Calculated properties

| Crystal | Space group | Case | Theory | Volume [A^3/atom] |
|---|---|---|---|---|
| Sn2Ge3Si3 | P3m1 | - | PBE | 25.3 |
| GaAl2P3 | Cc | - | PBE | 20.9 |
| TiTaN2 | P-6m2 | at 2 GPa | LDA | 9.7 |
| CuFeCl4 | Cmmm | - | PBE | 22.0 |